Computed values

r2SCAN+rVV10 predicts that an Au (111)/Rb2SnCl6 (111) stack, lattice match 2 has a shortest distance across of 3.26 Å and an interface dipole of 0.685 eV.
r2SCAN+rVV10 gives Fm-3m Au(111) on R-3c Al2O3(01-12) a shortest distance across of 2.42 Å and an interface dipole of 0.751 eV.
r2SCAN+rVV10 gives a VIr3 (110)/Cu3VS4 (110) stack a shortest distance across of 2.19 Å and an interface dipole of -0.642 eV.
r2SCAN+rVV10 predicts that an Au (100)/InPS4 (100) stack has a shortest distance across of 2.39 Å and an interface dipole of -0.640 eV.